crystal & system & theory & remark & result \\
\hline
a-Al2O3/a-In3GaZn2O8 interface with a nearby oxygen vacancy & 6.7 Å into the amorphous In3GaZn2O8 from interface 2 & r2SCAN & one site in one model; one charge is only metastable; the glass itself may hold the carrier; the defect moves or rebonds away from this site; a lower structure may be missing; the same calculation in HSE06 missed its lab check & thermodynamic charge-state transition energy (+2/0) measured from the valence band top of amorphous In3GaZn2O8 1.94 eV \\
O vacancy with 2 neighboring O replaced by 2 N, near the a-HfO2/a-In3GaZn2O8 interface & 0.1 Å into the amorphous HfO2 from interface 1 & HSE06 & one site in one model; one charge is only metastable; the glass itself may hold the carrier; the defect moves or rebonds away from this site; a nearby site is lower; a lower state of another sort isn't counted; includes a wider rearrangement of the stack; this method missed its lab check & thermodynamic charge-state transition energy (+3/+2) measured from the valence band top of amorphous In3GaZn2O8 2.44 eV \\